Ba2 Bi2 O5 (space group P21/c) by GGA-PBE → formation enthalpy -1.9 eV/atom
Ag1 F3 Hg2 (space group P-3m1) by GGA-PBEsol → formation enthalpy -0.9 eV/atom
Mo3 Se3 Te5 W1 (space group P3m1) by rev-vdW-DF2 → formation enthalpy -0.3 eV/atom
B2 Co1 Fe1 (space group Pmn21), +1.5% biaxial strain in the (010) plane by MACE-MPA-0 (machine-learned potential) → average volume per atom 8 Å3/atom